Simulation summary

[PET-MAD-S 1.6 (machine-learned potential)] InB4PSb4 [I-4]: elastic tensor component C44 = 78.72 GPa, polycrystalline Poisson's ratio ν (Hill average) = 0.213, Vickers hardness (empirical model) = 9.735 GPa, polycrystalline longitudinal sound velocity = 5.461 km/s, aggregate shear-wave velocity VS = 3.299 km/s, ΘD (elastic) = 407.2 K
[PET-MAD-S 1.6 (machine-learned potential)] hexagonal La3RhAl3Ge2 [P-62m, No. 189]: elastic tensor component C44 = 63.63 GPa, polycrystalline Poisson's ratio ν (Hill average) = 0.253, polycrystalline longitudinal sound velocity = 4.437 km/s, aggregate shear-wave velocity VS = 2.551 km/s, ΘD (elastic) = 299.3 K
[SevenNet-0 (machine-learned potential)] tetragonal AgIn2AsS2 [I-4m2, No. 119]: elastic tensor component C44 = 12.31 GPa, polycrystalline Poisson's ratio ν (Hill average) = 0.375, polycrystalline longitudinal sound velocity = 3.575 km/s, aggregate shear-wave velocity VS = 1.598 km/s, ΘD (elastic) = 179.1 K
[DFT-PBEsol] FrFeF6 [R-3m]: elastic tensor component C44 = 2.53 GPa, polycrystalline Poisson's ratio ν (Hill average) = 0.328, polycrystalline longitudinal sound velocity = 2.095 km/s, aggregate shear-wave velocity VS = 1.060 km/s, ΘD (elastic) = 134.8 K